## Mg<sub>2</sub>TiO<sub>4</sub> (magnesium orthotitanate) (space group C2/m), at the lattice parameters of Mg<sub>2</sub>HfO<sub>4</sub>
r2SCAN results
lowest zone-center optical phonon frequency (negative if imaginary): -291.2 cm^-1
mean electronic dielectric constant ε<sub>∞</sub>: 3.958
long-wavelength index of refraction (isotropic average): 1.990
measured: unstrained Mg2TiO4 (cubic, Fd-3m): refractive index 1.959 (at 589 nm)

## Fe2Co2PtNi (space group P4/mmm)
PET-OMat-S (machine-learned potential) results
lowest zone-center optical phonon frequency (negative if imaginary): 98.02 cm^-1

## WF<sub>5</sub> (tungsten pentafluoride) (space group C2/c), (001) plane strained biaxially by +2.4%, remaining dimensions unchanged
rVV10 results
lowest zone-center optical phonon frequency (negative if imaginary): 61.80 cm^-1

## LaYCo (space group Immm), +1.6% uniaxial strain along [100], other dimensions held
PBEsol results
lowest zone-center optical phonon frequency (negative if imaginary): 54.98 cm^-1